| crystal | symmetry | method | D_calc [g/cm^3] | average nearest-neighbor distance ⟨dNN⟩ [Å] | unit-cell parameter a [Å] | unit cell dimension c [Å] | mean bond length between the Co site and its 12 nearest neighbours [Å] | experimental value |
|---|---|---|---|---|---|---|---|---|
| tetragonal Co3Ta | I4/mmm | DFT-PBEsol | 12.79 | 2.534 | 3.599 | 14.34 | 2.542 | Co3Ta (α, Cu3Au type, Pm-3m): density = 12.25 g/cm³ (X-ray density, metastable phase, X-ray diffraction) |